Calculated properties

| Compound | Space group | Case | Functional | Remark | Result |
|---|---|---|---|---|---|
| CoNiSi | Pnma | (001) surface, 14.0 Å film | r²SCAN | - | work function 4.7 eV |
| Li₃VF₆ (trilithium hexafluorovanadate) | #15 | neutral vanadium-on-Li antisite defect (site 5 of 5), supercell of 60 atoms | HSE | - | calculated gap between filled and empty levels 0.051 eV; net spin moment of the cell 16 μB; largest spin moment on one atom 2.345 μB |
| Ga₃Al₃N₅As | #156 | neutral Ga vacancy (site 2 of 3), supercell size: 48 atoms, reference: pure elements | r2SCAN+SOC | - | defect formation energy 2.0 eV |
| CaFeSn₃(100) slab | #107 | film 9.4 angstroms in thickness | GGA-PBEsol | doubtful: the cells may differ in a second way, such as a distortion that only some of them made, so their differences needn't come from the stated change | surface energy 0.8 J/m² |
| BaInP | P4/nmm | (110) surface, 9.6 Å film | HSEsol+SOC | - | density of states within about 0.2 eV of the Fermi level 0.203 states/eV per atom |
| ScAg₃As₂O₇N | #1 | pair arrangement: intermediate | MACE-MPA-0 (machine-learned potential) | doubtful: the cells may differ in a second way, such as a distortion that only some of them made, so their differences needn't come from the stated change | interaction energy of the pair (negative for attraction) -0.575 eV |
| BaYCuTe₃ | #63 | As replacing Te (6-fold site), on 1 of 18 sublattice sites | GGA-PBEsol | doubtful | substitution energy 1.2 eV |
| Ti4AgAu3Zn8 | I4/mmm | - | r²SCAN | - | density of states within about 0.4 eV of the Fermi level 0.818 states/eV per atom |
| CaAu₆Zn₆ | #12 | neutral Au vacancy (site 1 of 3), supercell of 26 atoms | GGA-PBEsol | - | density of states within about 0.4 eV of the Fermi level 0.308 states/eV per atom |
| Ti₅Au₂Al(100) slab | #139 | film 8.0 angstroms in thickness | HSEsol | - | work function 4.1 eV |
| CsCl-type NpAs | Pm-3m | neutral C interstitial, 32-atom cell | SOGGA | - | density of states within about 0.4 eV of the Fermi level 2.336 states/eV per atom; spin polarisation near the Fermi level 88.18 %; net spin moment of the cell 61.74 μB; largest spin moment on one atom 3.788 μB |
| Y₈SbTe₄Se₃ | #166 | neutral interstitial C, supercell of 32 atoms | SOGGA11 | - | density of states within about 0.4 eV of the Fermi level 0.380 states/eV per atom |